First-principles data

Crystal & Symmetry & Functional & O rms displacement from equilibrium along a, ⟨u_a²⟩^(1/2), at 298 K [Å] & u$_{rms}$(O) along b at 298 K [Å] & √⟨u_c²⟩ of O at 298 K [Å] \\
\hline
monoclinic Y$_{2}$ZnO$_{4}$ & #12 & r²SCAN & 0.074 & 0.085 & 0.076 \\